Calculated properties

Calculations on an isolated pair of neutral Al and Y atoms (lowest electronic state found, relative to the separate atoms) with scalar-relativistic ωB97M-V (remark: not checked against measurements) yield a V(r = 0.5 Å) of 1043.4 eV, a V(r = 0.6 Å) of 584.8 eV, a V(r = 0.7 Å) of 351.5 eV, a V(r = 0.8 Å) of 228.0 eV, a V(r = 0.9 Å) of 155.9 eV and a V(r = 1 Å) of 107.6 eV.